Computed values

1. ZrPt2Zn (Fm-3m): PBE theoretical band gap E$_{g}$ 0.00 eV
2. NaSrBi (F$\bar{4}$3m): r²SCAN+rVV10 theoretical band gap E$_{g}$ 1.35 eV
3. RbCu2TaTe4 (Ama2): HSE06 theoretical band gap E$_{g}$ 1.78 eV
4. IrPTe (P213): HSE06 theoretical band gap E$_{g}$ 1.52 eV
5. graphite (carbon) (P6$_{3}$/mmc): r²SCAN+D3 theoretical band gap E$_{g}$ 0.00 eV; vs lab value: band gap 0.0 eV (graphite, 0 K)
6. Rb$_{2}$RhH$_{5}$ (P4$_{2}$nm): HSE06 theoretical band gap E$_{g}$ 3.17 eV
7. RbLiF2 (Cmce): PBE theoretical band gap E$_{g}$ 6.02 eV
8. ordered Cs$_{3}$Sb$_{0.5}$As$_{0.5}$ (R$\bar{3}$m): r²SCAN+rVV10 theoretical band gap E$_{g}$ 1.26 eV
9. LuOF (P21/c): G0W0 with spin-orbit coupling theoretical band gap E$_{g}$ 7.27 eV
10. LiNi$_{2}$O$_{4}$ (Fd$\bar{3}$m): r²SCAN theoretical band gap E$_{g}$ 0.00 eV
11. calcium hexafluoroplatinate (R$\bar{3}$): PBE theoretical band gap E$_{g}$ 2.57 eV
12. TlAu$_{2}$I$_{3}$ (P$\bar{4}$2$_{1}$m): r²SCAN+rVV10 theoretical band gap E$_{g}$ 1.23 eV